Formula, Case, Theory, Remark, Result
an isolated pair of neutral Mg and Kr atoms, "lowest electronic state found, classical scattering by the repulsive part of the potential, by centre-of-mass energy", scalar-relativistic Hartree-Fock, not checked against measurements, momentum-transfer cross section (at 100 eV) 3.65 Å²; momentum-transfer cross section (at 300 eV) 1.96 Å²; momentum-transfer cross section (at 1000 eV) 0.961 Å²; momentum-transfer cross section (at 3000 eV) 0.434 Å²
two-atom system of uncharged Zn and Re in free space, "lowest electronic state found, classical scattering by the repulsive part of the potential, by centre-of-mass energy", scalar-relativistic PBE0, not checked against measurements, momentum-transfer cross section (at 100 eV) 4.42 Å²; momentum-transfer cross section (at 300 eV) 2.82 Å²; momentum-transfer cross section (at 1000 eV) 1.62 Å²; momentum-transfer cross section (at 3000 eV) 0.916 Å²
an isolated pair of neutral Rh and Lu atoms, "lowest electronic state found, classical scattering by the repulsive part of the potential, by centre-of-mass energy", scalar-relativistic r2SCAN, not checked against measurements, momentum-transfer cross section (at 100 eV) 4.63 Å²; momentum-transfer cross section (at 300 eV) 3.15 Å²; momentum-transfer cross section (at 1000 eV) 1.89 Å²; momentum-transfer cross section (at 3000 eV) 1.07 Å²
two-atom system of uncharged Ge and As in free space, "lowest electronic state found, classical scattering by the repulsive part of the potential, by centre-of-mass energy", scalar-relativistic ωB97M-V, not checked against measurements, momentum-transfer cross section (at 100 eV) 3.80 Å²; momentum-transfer cross section (at 300 eV) 2.39 Å²; momentum-transfer cross section (at 1000 eV) 1.35 Å²; momentum-transfer cross section (at 3000 eV) 0.694 Å²
two-atom system of uncharged Sc and Mo in free space, "lowest electronic state found, classical scattering by the repulsive part of the potential, by centre-of-mass energy", scalar-relativistic r2SCAN, not checked against measurements, momentum-transfer cross section (at 100 eV) 3.79 Å²; momentum-transfer cross section (at 300 eV) 2.40 Å²; momentum-transfer cross section (at 1000 eV) 1.32 Å²; momentum-transfer cross section (at 3000 eV) 0.652 Å²
two-atom system of uncharged Kr and Ta in free space, "lowest electronic state found, classical scattering by the repulsive part of the potential, by centre-of-mass energy", scalar-relativistic ωB97M-V, not checked against measurements, momentum-transfer cross section (at 100 eV) 5.13 Å²; momentum-transfer cross section (at 300 eV) 3.21 Å²; momentum-transfer cross section (at 1000 eV) 1.78 Å²; momentum-transfer cross section (at 3000 eV) 0.989 Å²
an isolated pair of neutral Li and Nb atoms, "lowest electronic state found, classical scattering by the repulsive part of the potential, by centre-of-mass energy", scalar-relativistic Hartree-Fock, not checked against measurements, momentum-transfer cross section (at 100 eV) 2.05 Å²; momentum-transfer cross section (at 300 eV) 1.04 Å²; momentum-transfer cross section (at 1000 eV) 0.440 Å²; momentum-transfer cross section (at 3000 eV) 0.164 Å²
an isolated pair of neutral Co and Cd atoms, "lowest electronic state found, classical scattering by the repulsive part of the potential, by centre-of-mass energy", scalar-relativistic PBE0, not checked against measurements, momentum-transfer cross section (at 100 eV) 4.31 Å²; momentum-transfer cross section (at 300 eV) 2.65 Å²; momentum-transfer cross section (at 1000 eV) 1.43 Å²; momentum-transfer cross section (at 3000 eV) 0.773 Å²
two-atom system of uncharged N and Mg in free space, "lowest electronic state found, classical scattering by the repulsive part of the potential, by centre-of-mass energy", scalar-relativistic r2SCAN, not checked against measurements, momentum-transfer cross section (at 100 eV) 1.75 Å²; momentum-transfer cross section (at 300 eV) 0.878 Å²; momentum-transfer cross section (at 1000 eV) 0.373 Å²; momentum-transfer cross section (at 3000 eV) 0.135 Å²
two-atom system of uncharged Ar and Re in free space, "lowest electronic state found, classical scattering by the repulsive part of the potential, by centre-of-mass energy", scalar-relativistic MP2, not checked against measurements, momentum-transfer cross section (at 100 eV) 4.22 Å²; momentum-transfer cross section (at 300 eV) 2.62 Å²; momentum-transfer cross section (at 1000 eV) 1.42 Å²
an isolated pair of neutral H and Sn atoms, "lowest electronic state found, classical scattering by the repulsive part of the potential, by centre-of-mass energy", scalar-relativistic Hartree-Fock, not checked against measurements, momentum-transfer cross section (at 100 eV) 1.15 Å²; momentum-transfer cross section (at 300 eV) 0.540 Å²; momentum-transfer cross section (at 1000 eV) 0.200 Å²; momentum-transfer cross section (at 3000 eV) 0.0641 Å²
two-atom system of uncharged Kr and Cs in free space, "lowest electronic state found, classical scattering by the repulsive part of the potential, by centre-of-mass energy", scalar-relativistic Hartree-Fock, not checked against measurements, momentum-transfer cross section (at 100 eV) 6.28 Å²; momentum-transfer cross section (at 300 eV) 3.63 Å²; momentum-transfer cross section (at 1000 eV) 1.89 Å²; momentum-transfer cross section (at 3000 eV) 0.983 Å²
two-atom system of uncharged Al and Ba in free space, "lowest electronic state found, classical scattering by the repulsive part of the potential, by centre-of-mass energy", scalar-relativistic r2SCAN, not checked against measurements, momentum-transfer cross section (at 100 eV) 4.60 Å²; momentum-transfer cross section (at 300 eV) 2.52 Å²; momentum-transfer cross section (at 1000 eV) 1.24 Å²; momentum-transfer cross section (at 3000 eV) 0.584 Å²
an isolated pair of neutral B and Br atoms, "lowest electronic state found, classical scattering by the repulsive part of the potential, by centre-of-mass energy", scalar-relativistic ωB97M-V, not checked against measurements, momentum-transfer cross section (at 100 eV) 2.36 Å²; momentum-transfer cross section (at 300 eV) 1.25 Å²; momentum-transfer cross section (at 1000 eV) 0.552 Å²; momentum-transfer cross section (at 3000 eV) 0.221 Å²
two-atom system of uncharged Si and S in free space, "lowest electronic state found, classical scattering by the repulsive part of the potential, by centre-of-mass energy", scalar-relativistic CCSD(T), "not checked against measurements; less sure, as one determinant describes the pair poorly", momentum-transfer cross section (at 3000 eV) 0.297 Å²
two-atom system of uncharged Ne and V in free space, "lowest electronic state found, classical scattering by the repulsive part of the potential, by centre-of-mass energy", scalar-relativistic PBE0, not checked against measurements, momentum-transfer cross section (at 100 eV) 2.56 Å²; momentum-transfer cross section (at 300 eV) 1.36 Å²; momentum-transfer cross section (at 1000 eV) 0.654 Å²; momentum-transfer cross section (at 3000 eV) 0.283 Å²
two-atom system of uncharged Sc and Y in free space, "lowest electronic state found, classical scattering by the repulsive part of the potential, by centre-of-mass energy", scalar-relativistic LDA, not checked against measurements, momentum-transfer cross section (at 100 eV) 4.08 Å²; momentum-transfer cross section (at 300 eV) 2.49 Å²; momentum-transfer cross section (at 1000 eV) 1.28 Å²; momentum-transfer cross section (at 3000 eV) 0.622 Å²
two-atom system of uncharged Ge and Kr in free space, "lowest electronic state found, classical scattering by the repulsive part of the potential, by centre-of-mass energy", scalar-relativistic CCSD(T), not checked against measurements, momentum-transfer cross section (at 100 eV) 4.34 Å²; momentum-transfer cross section (at 300 eV) 2.58 Å²; momentum-transfer cross section (at 1000 eV) 1.41 Å²; momentum-transfer cross section (at 3000 eV) 0.738 Å²
two-atom system of uncharged F and Sb in free space, "lowest electronic state found, classical scattering by the repulsive part of the potential, by centre-of-mass energy", scalar-relativistic r2SCAN, not checked against measurements, momentum-transfer cross section (at 100 eV) 3.25 Å²; momentum-transfer cross section (at 300 eV) 1.96 Å²; momentum-transfer cross section (at 1000 eV) 0.958 Å²; momentum-transfer cross section (at 3000 eV) 0.445 Å²
two-atom system of uncharged H and Bi in free space, "lowest electronic state found, classical scattering by the repulsive part of the potential, by centre-of-mass energy", scalar-relativistic r2SCAN, not checked against measurements, momentum-transfer cross section (at 100 eV) 1.34 Å²; momentum-transfer cross section (at 300 eV) 0.648 Å²; momentum-transfer cross section (at 1000 eV) 0.250 Å²; momentum-transfer cross section (at 3000 eV) 0.0907 Å²
two-atom system of uncharged Sr and Cd in free space, "lowest electronic state found, classical scattering by the repulsive part of the potential, by centre-of-mass energy", scalar-relativistic CCSD(T), "not checked against measurements; less sure, as one determinant describes the pair poorly", momentum-transfer cross section (at 100 eV) 5.08 Å²; momentum-transfer cross section (at 300 eV) 3.16 Å²; momentum-transfer cross section (at 1000 eV) 1.79 Å²; momentum-transfer cross section (at 3000 eV) 0.941 Å²
isolated neutral Cs–Cs atom pair, "lowest electronic state found, classical scattering by the repulsive part of the potential, by centre-of-mass energy", scalar-relativistic CCSD(T), not checked against measurements, momentum-transfer cross section (at 100 eV) 7.32 Å²; momentum-transfer cross section (at 300 eV) 4.29 Å²
an isolated pair of neutral Li and Zn atoms, "lowest electronic state found, classical scattering by the repulsive part of the potential, by centre-of-mass energy", scalar-relativistic MP2, not checked against measurements, momentum-transfer cross section (at 100 eV) 1.58 Å²; momentum-transfer cross section (at 300 eV) 0.794 Å²; momentum-transfer cross section (at 1000 eV) 0.315 Å²; momentum-transfer cross section (at 3000 eV) 0.122 Å²
an isolated pair of neutral H and Ba atoms, "lowest electronic state found, classical scattering by the repulsive part of the potential, by centre-of-mass energy", scalar-relativistic MP2, "not checked against measurements; less sure, as one determinant describes the pair poorly", momentum-transfer cross section (at 1000 eV) 0.225 Å²; momentum-transfer cross section (at 3000 eV) 0.0729 Å²
two-atom system of uncharged Y and Ir in free space, "lowest electronic state found, classical scattering by the repulsive part of the potential, by centre-of-mass energy", scalar-relativistic PBE0, not checked against measurements, momentum-transfer cross section (at 100 eV) 4.80 Å²; momentum-transfer cross section (at 300 eV) 3.26 Å²; momentum-transfer cross section (at 1000 eV) 1.93 Å²; momentum-transfer cross section (at 3000 eV) 1.07 Å²
two-atom system of uncharged P and V in free space, "lowest electronic state found, classical scattering by the repulsive part of the potential, by centre-of-mass energy", scalar-relativistic PBE0, not checked against measurements, momentum-transfer cross section (at 100 eV) 3.09 Å²; momentum-transfer cross section (at 300 eV) 1.85 Å²; momentum-transfer cross section (at 1000 eV) 0.857 Å²; momentum-transfer cross section (at 3000 eV) 0.382 Å²
an isolated pair of neutral Ga and Ba atoms, "lowest electronic state found, classical scattering by the repulsive part of the potential, by centre-of-mass energy", scalar-relativistic PBE0, not checked against measurements, momentum-transfer cross section (at 100 eV) 4.94 Å²; momentum-transfer cross section (at 300 eV) 3.01 Å²; momentum-transfer cross section (at 1000 eV) 1.67 Å²; momentum-transfer cross section (at 3000 eV) 0.880 Å²
two-atom system of uncharged Ne and Cu in free space, "lowest electronic state found, classical scattering by the repulsive part of the potential, by centre-of-mass energy", scalar-relativistic PBE0, not checked against measurements, momentum-transfer cross section (at 100 eV) 2.57 Å²; momentum-transfer cross section (at 300 eV) 1.47 Å²; momentum-transfer cross section (at 1000 eV) 0.696 Å²; momentum-transfer cross section (at 3000 eV) 0.322 Å²
two-atom system of uncharged H and Na in free space, "lowest electronic state found, classical scattering by the repulsive part of the potential, by centre-of-mass energy", scalar-relativistic PBE0, not checked against measurements, momentum-transfer cross section (at 100 eV) 0.466 Å²; momentum-transfer cross section (at 300 eV) 0.184 Å²; momentum-transfer cross section (at 1000 eV) 0.0525 Å²
isolated neutral Bi–Bi atom pair, "lowest electronic state found, classical scattering by the repulsive part of the potential, by centre-of-mass energy", scalar-relativistic PBE0, not checked against measurements, momentum-transfer cross section (at 100 eV) 6.56 Å²; momentum-transfer cross section (at 300 eV) 4.39 Å²; momentum-transfer cross section (at 1000 eV) 2.62 Å²; momentum-transfer cross section (at 3000 eV) 1.49 Å²
two-atom system of uncharged H and N in free space, "lowest electronic state found, classical scattering by the repulsive part of the potential, by centre-of-mass energy", scalar-relativistic LDA, not checked against measurements, momentum-transfer cross section (at 100 eV) 0.378 Å²; momentum-transfer cross section (at 300 eV) 0.142 Å²; momentum-transfer cross section (at 1000 eV) 0.0333 Å²
two-atom system of uncharged K and Hg in free space, "lowest electronic state found, classical scattering by the repulsive part of the potential, by centre-of-mass energy", scalar-relativistic LDA, not checked against measurements, momentum-transfer cross section (at 100 eV) 4.60 Å²; momentum-transfer cross section (at 300 eV) 2.82 Å²; momentum-transfer cross section (at 1000 eV) 1.54 Å²; momentum-transfer cross section (at 3000 eV) 0.801 Å²